First-principles data

compound & space group & system & theory & remark & result \\
\hline
Li2CeN2 & P-3m1 & holes & HSE06 + SOC & - & Seebeck coefficient at 300 K (doping 1e+18 per cm³) 550 μV/K; Seebeck coefficient at 300 K (doping 1e+19 per cm³) 354 μV/K; Seebeck coefficient at 300 K (doping 1e+20 per cm³) 172 μV/K; Seebeck coefficient at 300 K (doping 1e+21 per cm³) 84 μV/K \\
Rb2Se3 & Cmc21, No. 36 & p-type carriers & r²SCAN + SOC & The undoped crystal's own electrons and holes change the coefficient by 10 μV/K or more up to 10¹⁹ per cm³ at 900 K, and the second set's often at heavier doping and lower temperature too. Those values, of which some even have their sign reversed, hang on the gap, and on giving electrons and holes the same relaxation time. r2SCAN usually makes a gap too narrow. HSE06 gives these bands a gap of 1.55 eV & Seebeck coefficient at 300 K (doping 1e+18 per cm³) 652 μV/K; Seebeck coefficient at 300 K (doping 1e+19 per cm³) 454 μV/K; Seebeck coefficient at 300 K (doping 1e+20 per cm³) 258 μV/K; Seebeck coefficient at 300 K (doping 1e+21 per cm³) 80 μV/K \\
CuCoSnS4 & Imma, No. 74 & p-type carriers & r²SCAN + SOC & The undoped crystal's own electrons and holes change the coefficient by 10 μV/K or more up to 10¹⁹ per cm³ at 600 K and up to 10²⁰ at 900 K, and the second set's often at heavier doping and lower temperature too. Those values, of which some even have their sign reversed, hang on the gap, and on giving electrons and holes the same relaxation time. r2SCAN usually makes a gap too narrow & Seebeck coefficient at 300 K (doping 1e+18 per cm³) 642 μV/K; Seebeck coefficient at 300 K (doping 1e+19 per cm³) 444 μV/K; Seebeck coefficient at 300 K (doping 1e+20 per cm³) 253 μV/K; Seebeck coefficient at 300 K (doping 1e+21 per cm³) 107 μV/K \\
thenardite-type cadmium orthosilicate & - & p-type carriers & HSE06 + SOC & - & Seebeck coefficient at 300 K (doping 1e+18 per cm³) 672 μV/K; Seebeck coefficient at 300 K (doping 1e+19 per cm³) 474 μV/K; Seebeck coefficient at 300 K (doping 1e+20 per cm³) 286 μV/K; Seebeck coefficient at 300 K (doping 1e+21 per cm³) 154 μV/K \\
ordered Sc0.125Ga0.875N & Cm, No. 8 & p-type carriers & r²SCAN + SOC & - & Seebeck coefficient at 300 K (doping 1e+18 per cm³) 650 μV/K; Seebeck coefficient at 300 K (doping 1e+19 per cm³) 453 μV/K; Seebeck coefficient at 300 K (doping 1e+20 per cm³) 264 μV/K; Seebeck coefficient at 300 K (doping 1e+21 per cm³) 113 μV/K \\
Na3Ca2TaO6 & Fddd & electrons & HSE06 + SOC & - & Seebeck coefficient at 300 K (doping 1e+18 per cm³) -525 μV/K; Seebeck coefficient at 300 K (doping 1e+19 per cm³) -329 μV/K; Seebeck coefficient at 300 K (doping 1e+20 per cm³) -159 μV/K; Seebeck coefficient at 300 K (doping 1e+21 per cm³) -74 μV/K \\
CsSb2S4 & P-1, No. 2 & p-type carriers & HSE06 + SOC & - & Seebeck coefficient at 300 K (doping 1e+18 per cm³) 542 μV/K; Seebeck coefficient at 300 K (doping 1e+19 per cm³) 345 μV/K; Seebeck coefficient at 300 K (doping 1e+20 per cm³) 168 μV/K; Seebeck coefficient at 300 K (doping 1e+21 per cm³) 51 μV/K \\
ordered GaSe0.75S0.25 & P63mc, No. 186 & electrons as charge carriers & r²SCAN + SOC & - & Seebeck coefficient at 300 K (doping 1e+18 per cm³) -515 μV/K; Seebeck coefficient at 300 K (doping 1e+19 per cm³) -319 μV/K; Seebeck coefficient at 300 K (doping 1e+20 per cm³) -144 μV/K; Seebeck coefficient at 300 K (doping 1e+21 per cm³) -47 μV/K \\
Hf2ZrPt4Sb4 & I-42m, No. 121 & p-type carriers & HSE06 + SOC & - & Seebeck coefficient at 300 K (doping 1e+18 per cm³) 505 μV/K; Seebeck coefficient at 300 K (doping 1e+19 per cm³) 312 μV/K; Seebeck coefficient at 300 K (doping 1e+20 per cm³) 149 μV/K; Seebeck coefficient at 300 K (doping 1e+21 per cm³) 53 μV/K \\
BEL & C2/c, No. 15 & electrons as charge carriers & r²SCAN + SOC & - & Seebeck coefficient at 300 K (doping 1e+18 per cm³) -669 μV/K; Seebeck coefficient at 300 K (doping 1e+19 per cm³) -471 μV/K; Seebeck coefficient at 300 K (doping 1e+20 per cm³) -276 μV/K; Seebeck coefficient at 300 K (doping 1e+21 per cm³) -102 μV/K \\
Sr3Zr2O7 & I4/mmm, No. 139 & electrons as charge carriers & HSE06 + SOC & - & Seebeck coefficient at 300 K (doping 1e+18 per cm³) -480 μV/K; Seebeck coefficient at 300 K (doping 1e+19 per cm³) -282 μV/K; Seebeck coefficient at 300 K (doping 1e+20 per cm³) -95 μV/K; Seebeck coefficient at 300 K (doping 1e+21 per cm³) -20 μV/K \\
silicon(IV) oxide & C2221, No. 20 & p-type carriers & r²SCAN + SOC & - & Seebeck coefficient at 300 K (doping 1e+18 per cm³) 698 μV/K; Seebeck coefficient at 300 K (doping 1e+19 per cm³) 500 μV/K; Seebeck coefficient at 300 K (doping 1e+20 per cm³) 301 μV/K; Seebeck coefficient at 300 K (doping 1e+21 per cm³) 112 μV/K \\
BaSnV2O8 & C2/m, No. 12 & p-type carriers & r²SCAN + SOC & - & Seebeck coefficient at 300 K (doping 1e+18 per cm³) 658 μV/K; Seebeck coefficient at 300 K (doping 1e+19 per cm³) 460 μV/K; Seebeck coefficient at 300 K (doping 1e+20 per cm³) 266 μV/K; Seebeck coefficient at 300 K (doping 1e+21 per cm³) 101 μV/K \\
BaAg2SiTe2Se2 & C2, No. 5 & p-type carriers & HSE06 + SOC & - & Seebeck coefficient at 300 K (doping 1e+18 per cm³) 362 μV/K; Seebeck coefficient at 300 K (doping 1e+19 per cm³) 176 μV/K; Seebeck coefficient at 300 K (doping 1e+20 per cm³) 52 μV/K \\
Ba2Sr(AsO4)2 & R-3m, No. 166 & p-type carriers & HSE06 + SOC & - & Seebeck coefficient at 300 K (doping 1e+18 per cm³) 708 μV/K; Seebeck coefficient at 300 K (doping 1e+19 per cm³) 510 μV/K; Seebeck coefficient at 300 K (doping 1e+20 per cm³) 315 μV/K; Seebeck coefficient at 300 K (doping 1e+21 per cm³) 138 μV/K \\
Ba4SrAu2O8 & I4/mmm, No. 139 & electrons as charge carriers & r²SCAN + SOC & - & Seebeck coefficient at 300 K (doping 1e+18 per cm³) -481 μV/K; Seebeck coefficient at 300 K (doping 1e+19 per cm³) -286 μV/K; Seebeck coefficient at 300 K (doping 1e+20 per cm³) -117 μV/K; Seebeck coefficient at 300 K (doping 1e+21 per cm³) -37 μV/K \\
BiSiTe3 & P-31m, No. 162 & p-type carriers & r²SCAN + SOC & The undoped crystal's own electrons and holes change the coefficient by 10 μV/K or more up to 10¹⁹ per cm³ at 600 K and up to 10¹⁹ at 900 K, and the second set's often at heavier doping and lower temperature too. Those values, of which some even have their sign reversed, hang on the gap, and on giving electrons and holes the same relaxation time. r2SCAN usually makes a gap too narrow. HSE06 gives these bands a gap of 0.34 eV & Seebeck coefficient at 300 K (doping 1e+18 per cm³) 356 μV/K; Seebeck coefficient at 300 K (doping 1e+19 per cm³) 197 μV/K; Seebeck coefficient at 300 K (doping 1e+20 per cm³) 107 μV/K; Seebeck coefficient at 300 K (doping 1e+21 per cm³) 47 μV/K \\
Ba3Nb6Si4O26 & P-62m & electrons & HSE06 + SOC & - & Seebeck coefficient at 300 K (doping 1e+18 per cm³) -630 μV/K; Seebeck coefficient at 300 K (doping 1e+19 per cm³) -431 μV/K; Seebeck coefficient at 300 K (doping 1e+20 per cm³) -233 μV/K; Seebeck coefficient at 300 K (doping 1e+21 per cm³) -32 μV/K \\
Cd2Ge2As3P & C2, No. 5 & electrons as charge carriers & r²SCAN + SOC & The undoped crystal's own electrons and holes change the coefficient by 10 μV/K or more up to 10¹⁸ per cm³ at 900 K, and the second set's often at heavier doping and lower temperature too. Those values hang on the gap, and on giving electrons and holes the same relaxation time. r2SCAN usually makes a gap too narrow. HSE06 gives these bands a gap of 0.83 eV & Seebeck coefficient at 300 K (doping 1e+18 per cm³) -125 μV/K; Seebeck coefficient at 300 K (doping 1e+19 per cm³) -40 μV/K \\
Ca2PtO4 & Pbam, No. 55 & electrons as charge carriers & r²SCAN + SOC & - & Seebeck coefficient at 300 K (doping 1e+18 per cm³) -653 μV/K; Seebeck coefficient at 300 K (doping 1e+19 per cm³) -455 μV/K; Seebeck coefficient at 300 K (doping 1e+20 per cm³) -262 μV/K; Seebeck coefficient at 300 K (doping 1e+21 per cm³) -98 μV/K \\
Zn3Se2S & Cc, No. 9 & electrons as charge carriers & r²SCAN + SOC & - & Seebeck coefficient at 300 K (doping 1e+18 per cm³) -252 μV/K; Seebeck coefficient at 300 K (doping 1e+19 per cm³) -93 μV/K; Seebeck coefficient at 300 K (doping 1e+20 per cm³) -25 μV/K \\
Ca7NbSi2N9 & P21/m, No. 11 & p-type carriers & HSE06 + SOC & - & Seebeck coefficient at 300 K (doping 1e+18 per cm³) 611 μV/K; Seebeck coefficient at 300 K (doping 1e+19 per cm³) 413 μV/K; Seebeck coefficient at 300 K (doping 1e+20 per cm³) 220 μV/K; Seebeck coefficient at 300 K (doping 1e+21 per cm³) 71 μV/K \\
BaBi2F12 & P-1, No. 2 & electrons as charge carriers & r²SCAN + SOC & - & Seebeck coefficient at 300 K (doping 1e+18 per cm³) -488 μV/K; Seebeck coefficient at 300 K (doping 1e+19 per cm³) -293 μV/K; Seebeck coefficient at 300 K (doping 1e+20 per cm³) -121 μV/K; Seebeck coefficient at 300 K (doping 1e+21 per cm³) -25 μV/K \\
OsSbTe & P21/c, No. 14 & electrons as charge carriers & r²SCAN + SOC & The undoped crystal's own electrons and holes change the coefficient by 10 μV/K or more up to 10¹⁹ per cm³ at 900 K, and the second set's often at heavier doping and lower temperature too. Those values hang on the gap, and on giving electrons and holes the same relaxation time. r2SCAN usually makes a gap too narrow. HSE06 gives these bands a gap of 1.34 eV & Seebeck coefficient at 300 K (doping 1e+18 per cm³) -527 μV/K; Seebeck coefficient at 300 K (doping 1e+19 per cm³) -331 μV/K; Seebeck coefficient at 300 K (doping 1e+20 per cm³) -154 μV/K; Seebeck coefficient at 300 K (doping 1e+21 per cm³) -72 μV/K \\